Simulation summary

Q: What does r2SCAN give for Ca2BaF6 (Immm)?
A: The occupied Ba p-band center is -8.02 eV.

Task: estimate the r2SCAN result for beta-barium fluorozirconate.
Answer: occupied Ba p-band center -8.22 eV

Q: What does r2SCAN give for SrBaF4 (P4/mmm)?
A: The occupied Ba p-band center is -8.08 eV.